{"compound": "hexagonal close-packed Sr", "system": "r2SCAN-optimized geometry", "method": "r2SCAN + SOC + Boltzmann transport with a constant mean free path", "remark": "the same calculation in r2SCAN missed its lab check", "effective carrier density derived from the magnitude of the averaged Hall coefficient at 295 K [×10²² cm⁻³]": 0.535, "μ_H(295 K) per nm of mean free path [cm²/Vs]": 4.13}
{"compound": "LuNiP", "space_group": "P6₃/mmc", "system": "r2SCAN-optimized geometry", "method": "LAK + Boltzmann transport with a constant mean free path", "remark": "the same calculation in r2SCAN missed its lab check", "effective carrier density derived from the magnitude of the averaged Hall coefficient at 295 K [×10²² cm⁻³]": 4.61, "μ_H(295 K) per nm of mean free path [cm²/Vs]": 0.836}
{"compound": "La2BiO2", "space_group": "I4/mmm", "system": "r2SCAN structure", "method": "r2SCAN + SOC + Boltzmann transport with a constant mean free path", "remark": "the same calculation in r2SCAN missed its lab check; so anisotropic that a polycrystal's value can lie far from the mean; numerically unsure, as it hardly conducts in one direction", "effective carrier density derived from the magnitude of the averaged Hall coefficient at 295 K [×10²² cm⁻³]": 0.514}
{"compound": "RhSn₂", "space_group": "I4/mcm", "system": "r2SCAN-optimized geometry", "method": "HSE06 + Boltzmann transport with a constant mean free path", "remark": "the same calculation in r2SCAN missed its lab check", "effective carrier density derived from the magnitude of the averaged Hall coefficient at 295 K [×10²² cm⁻³]": 3.11, "μ_H(295 K) per nm of mean free path [cm²/Vs]": 1.34}
{"compound": "SrAu₃Al₂", "space_group": "Pnma", "system": "relaxed using the r2SCAN functional, b the shortest axis and a the longest", "method": "PBEsol + Boltzmann transport with a constant mean free path", "remark": "the same calculation in r2SCAN missed its lab check", "effective carrier density derived from the magnitude of the averaged Hall coefficient at 295 K [×10²² cm⁻³]": 1.55, "μ_H(295 K) per nm of mean free path [cm²/Vs]": 1.87}
{"compound": "Hf₅CuPb₃", "space_group": "P6₃/mcm", "system": "r2SCAN-optimized geometry", "method": "r2SCAN + Boltzmann transport with a constant mean free path", "remark": "this method missed its lab check; may not be converged; the bands' parts of the mean Hall coefficient nearly cancel, so unequal scattering could change even its sign; so anisotropic that a polycrystal's value can lie far from the mean", "effective carrier density derived from the magnitude of the averaged Hall coefficient at 295 K [×10²² cm⁻³]": 12.3, "μ_H(295 K) per nm of mean free path [cm²/Vs]": 0.263}
{"compound": "MgZn2-type BaMg₂", "system": "r2SCAN-optimized geometry", "method": "r2SCAN + SOC + Boltzmann transport with a constant mean free path", "remark": "the same calculation in r2SCAN missed its lab check; so anisotropic that a polycrystal's value can lie far from the mean", "effective carrier density derived from the magnitude of the averaged Hall coefficient at 295 K [×10²² cm⁻³]": 0.930, "μ_H(295 K) per nm of mean free path [cm²/Vs]": 2.85}
{"compound": "LaIr₄B₄", "space_group": "P4₂/n", "system": "r2SCAN-optimized geometry", "method": "r2SCAN + SOC + Boltzmann transport with a constant mean free path", "remark": "the same calculation in r2SCAN missed its lab check; so anisotropic that a polycrystal's value can lie far from the mean", "effective carrier density derived from the magnitude of the averaged Hall coefficient at 295 K [×10²² cm⁻³]": 1.07, "μ_H(295 K) per nm of mean free path [cm²/Vs]": 1.74}
{"compound": "LaMg3", "space_group": "Fm-3m", "system": "r2SCAN structure", "method": "r2SCAN + Boltzmann transport with a constant mean free path", "remark": "this method missed its lab check", "effective carrier density derived from the magnitude of the averaged Hall coefficient at 295 K [×10²² cm⁻³]": 3.10, "μ_H(295 K) per nm of mean free path [cm²/Vs]": 1.15}
{"compound": "V₂IrB₂", "space_group": "Pnnm", "system": "r²SCAN meta-GGA geometry, axes labelled b, a, c from longest to shortest", "method": "r2SCAN + Boltzmann transport with a constant mean free path", "remark": "this method missed its lab check; the bands' parts of the mean Hall coefficient nearly cancel, so unequal scattering could change even its sign; so anisotropic that a polycrystal's value can lie far from the mean", "effective carrier density derived from the magnitude of the averaged Hall coefficient at 295 K [×10²² cm⁻³]": 9.30, "μ_H(295 K) per nm of mean free path [cm²/Vs]": 0.497}
{"compound": "ZrCu2Cd", "space_group": "Fm-3m", "system": "r2SCAN structure", "method": "PBEsol + Boltzmann transport with a constant mean free path", "remark": "the same calculation in r2SCAN missed its lab check", "effective carrier density derived from the magnitude of the averaged Hall coefficient at 295 K [×10²² cm⁻³]": 1.69, "μ_H(295 K) per nm of mean free path [cm²/Vs]": 2.33}
{"compound": "Ir₃Ge₇", "space_group": "Im3̄m", "system": "r2SCAN-optimized geometry", "method": "HSE06 + Boltzmann transport with a constant mean free path", "remark": "the same calculation in r2SCAN missed its lab check; its Fermi surface is small, so slight doping could change this greatly", "effective carrier density derived from the magnitude of the averaged Hall coefficient at 295 K [×10²² cm⁻³]": 0.0172, "μ_H(295 K) per nm of mean free path [cm²/Vs]": 8.47}
{"compound": "η-TiNi₃", "system": "r2SCAN-optimized geometry", "method": "PBEsol + Boltzmann transport with a constant mean free path", "remark": "the same calculation in r2SCAN missed its lab check", "effective carrier density derived from the magnitude of the averaged Hall coefficient at 295 K [×10²² cm⁻³]": 1.49, "μ_H(295 K) per nm of mean free path [cm²/Vs]": 0.906}
{"compound": "Mg₄Rh₇P₆", "space_group": "Im3̄m", "system": "r2SCAN-optimized geometry", "method": "HSE06 + Boltzmann transport with a constant mean free path", "remark": "the same calculation in r2SCAN missed its lab check", "effective carrier density derived from the magnitude of the averaged Hall coefficient at 295 K [×10²² cm⁻³]": 0.543, "μ_H(295 K) per nm of mean free path [cm²/Vs]": 3.67}
{"compound": "BaPt2Cd4", "space_group": "P42/mnm", "system": "r2SCAN structure", "method": "r2SCAN + SOC + Boltzmann transport with a constant mean free path", "remark": "the same calculation in r2SCAN missed its lab check", "effective carrier density derived from the magnitude of the averaged Hall coefficient at 295 K [×10²² cm⁻³]": 8.46, "μ_H(295 K) per nm of mean free path [cm²/Vs]": 0.390}
{"compound": "T2-phase Ta₅GeB₂", "system": "r2SCAN-optimized geometry", "method": "HSE06 + Boltzmann transport with a constant mean free path", "remark": "the same calculation in r2SCAN missed its lab check", "effective carrier density derived from the magnitude of the averaged Hall coefficient at 295 K [×10²² cm⁻³]": 1.37, "μ_H(295 K) per nm of mean free path [cm²/Vs]": 2.37}